Mo substituting for Al at the Σ5 (310)[001] symmetric tilt grain boundary in θ-CuAl2, solute coverage 2.2 atoms/nm² by r²SCAN + Landauer transport (remark: this method missed its lab check on pure metals' clean boundaries; may include another fault beside the boundary; may not be converged) => additional specific resistance due to the solute 0.501 fΩ m², RA 1.00 fΩ m², average electron reflection coefficient 48.1 %, Landauer conductance per unit area 0.4795 ×10¹⁵ S/m²
Mg at the Σ9 (114)[1-10] symmetric tilt boundary in body-centred cubic W, taking the place of tungsten atoms, 1.17 solute atoms per square nanometre by PBEsol + Landauer transport (remark: the same calculation in r2SCAN missed its lab check on pure metals' clean boundaries; may not be converged) => additional specific resistance due to the solute 0.040 fΩ m², RA 1.26 fΩ m², average electron reflection coefficient 54.7 %, Landauer conductance per unit area 0.4323 ×10¹⁵ S/m²
W at the Σ7 (321)[-111] symmetric tilt grain boundary in fcc Ir, substituting for Ir, 3.62 solute atoms per nm² by PBEsol with spin–orbit coupling + Landauer transport (remark: the same calculation in r2SCAN missed its lab check on pure metals' clean boundaries; the solute hardly binds there; the solute's site lies off the boundary plane; may not be converged) => additional specific resistance due to the solute 0.216 fΩ m², RA 0.959 fΩ m², average electron reflection coefficient 64.7 %, Landauer conductance per unit area 0.6745 ×10¹⁵ S/m²
S at the Σ9 (114)[1-10] symmetric tilt grain boundary in fcc Rh, substituting for Rh, 3.26 solute atoms per nm² by r²SCAN + Landauer transport (remark: this method missed its lab check on pure metals' clean boundaries; the solute changed the boundary's structure; may not be converged) => additional specific resistance due to the solute 0.133 fΩ m², RA 0.542 fΩ m², average electron reflection coefficient 56.2 %, Landauer conductance per unit area 1.037 ×10¹⁵ S/m²
Ru at the Σ9 (111)/(-1-15)[1-10] asymmetric tilt grain boundary in fcc Cu, taking the place of copper atoms, 1.0 solute atoms per square nanometre by r²SCAN + Landauer transport (remark: this method missed its lab check on pure metals' clean boundaries; a lower structure may exist; may not be converged) => additional specific resistance due to the solute 0.135 fΩ m², RA 0.277 fΩ m², average electron reflection coefficient, incident from the (111) grain 23.3 %, average electron reflection coefficient, incident from the (-1-15) grain 24.2 %, Landauer conductance per unit area 0.8561 ×10¹⁵ S/m²
Mn substituting for Al at the Σ5 (210)[001] symmetric tilt grain boundary in CsCl-type NiAl, 2.73 solute atoms per nm² by PBEsol + Landauer transport (remark: the same calculation in r2SCAN missed its lab check on pure metals' clean boundaries; what a magnetic solute adds depends strongly on the functional; may not be converged) => additional specific resistance due to the solute 0.139 fΩ m², RA 0.922 fΩ m², average electron reflection coefficient 48.5 %, Landauer conductance per unit area 0.5263 ×10¹⁵ S/m²